Crystal; Space group; System; Theory; Average surface stress (fxx + fyy)/2 (positive in tension) [N/m]
(110) face-centered cubic Rh surface; -; top layer a half layer of Rh, then Rh; r²SCAN; 2.4
(100) La2PS surface; P4/mmm, tetragonal; top layer a half layer of LaS, then LaP; r2SCAN+rVV10; 0.8
CaPdBN; P4/nmm; (100) surface, ending in CaPdBN over CaPdBN; r²SCAN; 1.0
(110) AlNi2O4 surface; Fd-3m, cubic; top layer a half layer of NiO2, then NiAlO2; r²SCAN; -0.5
(001) Mo3Ba4O10 surface; I4/mmm, tetragonal; top layer O, then Ba; r²SCAN; 1.4
(100) Sc3YO surface; P21/c, monoclinic; top layer Y, then Sc; r²SCAN; 1.7
HgZnS2; Cm; (010) surface, ending in HgZnS2 over HgZnS2; r²SCAN; 0.2
(10-10) Sc3As2Te surface; P63/mmc, hexagonal; top layer 0.5 Te (out of ScTe), then Sc (out of ScAs), As (out of ScAs), ScTe0.5 (out of ScTe) and ScAs; r²SCAN; 1.3
(111) Pd5Y3 surface; Cmcm, orthorhombic; top layer Y, then Y and 2 Pd; r²SCAN; 2.6
(011) PdRb2Se2 surface; Immm, orthorhombic; top layer Rb, then Se; r2SCAN+rVV10; 0.4
(112) CrMnO4 surface; Cmcm, orthorhombic; top layer O, then O; r2SCAN+U; 0.4
MnRhSb; F-43m; (110) surface, ending in MnRhSb over MnRhSb; r²SCAN; 0.7
(001) Bi3SeS3 surface; P21/m, monoclinic; top layer SeS, then 2 Bi; r2SCAN+rVV10; 0.7
YbCuGa3; C2/m; (10-2) surface, ending in YbCuGa3 over YbCuGa3; r²SCAN; 1.6
(110) Zn4La surface; Cmcm, orthorhombic; top layer Zn, then La; r²SCAN; 0.6
(110) BiSn3As4 surface; Cmmm, orthorhombic; top layer a half layer of SnBi, then 2 As; r2SCAN+rVV10; 0.6
(110) B2 SnTe surface; -; top layer SnTe, then SnTe; r2SCAN+rVV10; -0.2
As2SeS2; P21/c; (101) surface, ending in AsSeS over As2S2; r2SCAN+rVV10; 0.5
(110) Zr2Sb surface; I4/mmm, tetragonal; top layer a half layer of Zr, then ZrSb; r²SCAN; 2.2
(130) CuLuSrSe3 surface; Cmcm, orthorhombic; top layer Cu, then SrSe; r²SCAN; 0.9
(100) LaAsO surface; P21/m, monoclinic; top layer La, then O; r²SCAN; 0.5
(100) PdY2 surface; Pnma, orthorhombic; top layer Y, then Y and Pd; r²SCAN; 1.7
(0001) Fe3UB2 surface; P6/mmm, hexagonal; top layer a half layer of Fe, then UB2; r²SCAN; 2.6
Ca2Fe3O8; P-1; (01-1) surface, ending in O over O and Ca; r2SCAN+U; 1.2
(100) Sc4C2As surface; Cmcm, orthorhombic; top layer Sc4C2As, then Sc4C2As; r²SCAN; 0.3
(100) Zn3Y surface; Pnma, orthorhombic; top layer Zn, then Zn; r²SCAN; 0.0
(112) D022-Ga3Ti surface; -; top layer Ga3Ti, then Ga3Ti; r²SCAN; 2.0
(110) AgSnO5As surface; C2/c, monoclinic; top layer O, then AgOAs; r²SCAN; 1.5
(103) Co2ZrSi2 surface; I4/mmm, tetragonal; top layer Co, then Si; r²SCAN; 0.4
(10-11) MAX-phase GaTa2C surface; -; top layer a half layer of C, then Ga; r²SCAN; 1.7
A7 P; R-3m; (01-15) surface, ending in P over P; r2SCAN+rVV10; -0.4
(10-11) Zn3Pt2La surface; P6/mmm, hexagonal; top layer a half layer of Zn, then Pt; r²SCAN; 1.3